DFT results

| crystal | case | theory | ¹³C hyperfine tensor eigenvalue with the smallest absolute value [MHz] | A(¹³C) principal value (second largest in magnitude) [MHz] | A(¹³C) principal value (largest in magnitude) [MHz] | core-polarization correction to the ¹³C Fermi-contact hyperfine coupling [MHz] |
|---|---|---|---|---|---|---|
| 4H-carborundum | cobalt in an interstitial position (Co$_\text{i}$), 4H polytype, charge +1, spin 1, about C3v symmetry, nucleus: C with 4 Si at 1.87 to 1.98 Å and 1 Co at 2.12 Å, 2.12 Å from the atom with the most spin, mean of 3 alike | HSE06 | 8.78 | 9.08 | 15.7 | -0.06 |